Calculated properties

| Crystal | Symmetry | Case | Theory | Remark | Result |
|---|---|---|---|---|---|
| bcc Mo symmetric tilt Σ9 (221)/[1-10] GB with Y solute | - | one solute atom per 0.89 nm² | DFT-r2SCAN | not checked against measurements | segregation energy to the free surface, referenced to a substitutional solute in bulk Mo, without solute migration to another surface site after cleavage (negative favours segregation) -2.99 eV |
| free-standing (001) slab of antipolar orthorhombic (Pbca) Hf0.5Zr0.5O2 with 6 cation layers | - | indexed on a 10.0 × 5.2 × 5.1 Å cell, Hf and Zr in alternate planes, bare, doped with 2 Gd for Hf and 1 O vacancy per 53 Å² cell, dopants in the middle layers | PBEsol on r2SCAN+rVV10 geometries | not checked against measurements; the doped film is only metastable; includes a rearrangement of a face | solution energy E_sol referenced to C-type Gd2O3 and monoclinic HfO2 0.242 eV per Gd; absolute change in vacuum-level offset upon doping 0.46 eV |
| a regular Si-Si bond with added F near the interface of SiO2 on relaxed Si0.5Ge0.5(001) | - | 0.7 Å into the Si0.5Ge0.5 from interface 2 | HISS | one site in one model; shallow levels aren't counted; the passivant doesn't stay bonded at the defect | lowest-energy charge state with the Fermi level at the Si0.5Ge0.5 valence band edge 1 e; q (E_F at Si0.5Ge0.5 CBM) -1 e |
| an extra H atom in amorphous Ru72B28 | - | in one cell, at the most stable site, with nearby atoms Ru 1.81, Ru 1.88, Ru 1.93, Ru 2.16 Å away, without zero-point energy | RPBE on rescaled r2SCAN geometries | the same calculation in r2SCAN missed its lab check on diffusion barriers; a learned potential made the glass | lowest site solution energy per atom referenced to gaseous H2 0.15 eV |
| a rearranged form of hydroxylated tetragonal SrTiO3(001), SrO-ended, with OH that bridge two Sr and lattice OH, after adsorbing 5.0 HF per nm² | - | 1.21 nm² cell | RPBE//r2SCAN+rVV10 | a rebuilt layer, which a real surface needn't reach | shift of the vacuum level from the unmodified surface, relative to the potential deep in the slab 0.83 eV |
| gaseous Hf(NMe2)3(OAc) | - | name: (acetato)tris(dimethylamido)hafnium | ωB97M-V//ωB97X-D3(BJ) | the ion is at best metastable | C 2p weight in the excess-electron MO of the relaxed anion 46 %; O 2p weight in the excess-electron MO of the relaxed anion 25 %; C 2s weight in the excess-electron MO of the relaxed anion 7 %; H 1s weight in the excess-electron MO of the relaxed anion 7 %; Hf 5d weight in the excess-electron MO of the relaxed anion 5 %; fraction of the excess-electron orbital not spanned by the occupied free-atom shells at the anion equilibrium geometry 7 % |
| (2×1)-reconstructed Si(100) surface with each dimer atom capped by a single H | - | gain peak (mostly the antisymmetric C-H stretch of CH3 bonded to C; the higher in wavenumber of 2 such) in the infrared difference spectrum (after less before, reacting groups only, field normal to the surface, 20 cm-1 line width) of the step Si-H* + Hf(MeCp)2Me(OMe) → Si-Hf(MeCp)2(OMe)* + CH4, 1.2 nm² cell | r2SCAN+rVV10 | the product may have lower forms | harmonic normal-mode frequency 3107 cm⁻¹ |
| In2O3 | Ia-3 | bixbyite-type structure, in tension along [110], other stresses relaxed | RPBE | not checked against measurements; earlier instabilities weren't tested | nominal tensile strain at the stress maximum 13.8 % |
| near-interface interstitial H atom in the SiO2-on-GaN(1-100) stack | - | 5.3 Å into the GaN from interface 1, bonded to 1 N at charge +1, bonded to 3 Ga at charge -1 | DFT-HSE06 | one site in one model | net spin magnetic moment in charge state 0 1 μB; IAO partial charge on H (charge state 0) 0.05 e; highest Hirshfeld atomic spin density, on H, q = 0 0.35 μB |
| amorphous In-Ga-Zn oxide (In:Ga:Zn = 3:1:1) | - | Zn atom (bonded to 4 O at 1.91 to 2.02 Å), defect-free, quenched sample 6 | LAK on r2SCAN geometries | such values missed their lab check; a learned potential made the glass | electric quadrupole interaction constant C_Q(⁶⁷Zn) 16.2 MHz |
| Nb at the Cu(111)/Ru(0001) coincidence interface | - | one solute atom per 0.72 nm², matched at 13:12 surface cells, rotated by 16.1°, Ru strained by -2.7% and -2.7% | DFT-r2SCAN | not checked against measurements; an idealized interface, with no sites tried inside the Ru; the conductor would break within itself first | FS segregation energy on the Ru side of the fracture (reference: substitutional solute in bulk Cu, negative = bound) -1.00 eV |
| an N vacancy with added 2 H near the interface of Al2O3 on GaN(0001) | - | 1.5 Å into the GaN from interface 1, the Ga face, (0001), of GaN against Al2O3 | HISS | one site in one model; not checked against measurements | total detachment energy of 2 H to free atoms at unchanged charge state 0 4.30 eV; total detachment energy of 2 H to free atoms at unchanged charge state -1 4.31 eV; total detachment energy of 2 H to free atoms at unchanged charge state -2 4.65 eV; binding energy of 2 H atoms with respect to free atoms, positive for bound, Fermi level at the GaN conduction-band edge 4.31 eV |